{"compound": "orthorhombic MgP2", "space_group": "Pna21", "method": "MACE-MPA-0 (machine-learned potential)", "remark": "without LO-TO splitting", "maximum zone-center phonon frequency (no LO-TO splitting) [cm⁻¹]": 366}
{"compound": "Pb4CdS5", "space_group": "R-3m", "method": "DFT-r2SCAN", "CBM effective mass [m0]": 0.28}
{"compound": "rhombohedral KB2AsO6", "space_group": "R-3", "method": "DFT-PBEsol", "elastic modulus C33 [GPa]": 67.81, "elastic modulus C44 [GPa]": 21.11, "Poisson's ratio νH in the Hill approximation": 0.242, "vL (polycrystal) [km s⁻¹]": 6.237, "aggregate shear-wave velocity VS [km s⁻¹]": 3.639, "Debye characteristic temperature from elastic data [K]": 532.1}
{"compound": "MoP", "space_group": "P-6m2", "system": "+1.2% shear strain between [11-20] and [0001]", "method": "DFT-HSE06", "minimum optical phonon frequency ω_min at the Γ point (imaginary modes negative) [cm⁻¹]": 409.9}
{"compound": "tetragonal LiZr5", "space_group": "P4/mmm", "method": "r2SCAN+SOC", "density of states within about 0.2 eV of the Fermi energy [states/eV per atom]": 1.101}
{"compound": "trigonal Al3GaAsSb3", "space_group": "P3m1", "system": "+1.2% [0001] uniaxial strain", "method": "PBEsol+D3(BJ)", "remark": "without LO-TO splitting", "maximum zone-center phonon frequency (no LO-TO splitting) [cm⁻¹]": 355}
{"compound": "monoclinic Sc4AsSbBi2", "space_group": "P2/m", "method": "DFT-HSE06", "mean atomic volume [Å3/atom]": 24.8}
{"compound": "α-quartz GeO2", "space_group": "P3121", "system": "+3% biaxial strain in the (0001) plane", "method": "DFT-HSE06", "computed lowest direct bandgap [eV]": 5.512, "E_strained − E_unstrained [meV per atom]": 5.322, "half-trace of the in-plane stress tensor (compression negative) [GPa]": 1.995, "experimental value": "unstrained GeO2 (hexagonal, quartz type, P3121): band gap = 6.6 eV"}
{"compound": "orthorhombic V4NbGe", "space_group": "Cmmm", "method": "PET-MAD-S 1.6 (machine-learned potential)", "mean atomic volume [Å3/atom]": 14.4}
{"compound": "B19 MoRh", "space_group": "Pmma", "system": "-1.2% uniaxial strain along [010]", "method": "DFT-PBEsol", "unit cell dimension a [Å]": 4.392, "length of lattice vector b [Å]": 2.688, "lattice parameter c [Å]": 4.793, "calculated density [g cm⁻³]": 11.67, "mean nearest-neighbour distance [Å]": 2.682, "minimum first-shell distance around Rh [Å]": 2.682}
{"compound": "tetragonal Pd4TiZrHf6", "space_group": "I4mm", "method": "WC", "density of states within about 0.4 eV of the Fermi energy [states/eV per atom]": 0.705}
{"compound": "tetragonal Ti2Si", "space_group": "P4/nmm", "method": "WC", "remark": "doubtful: it includes the strain energy of another functional's geometry", "E_f [eV/atom]": -0.68}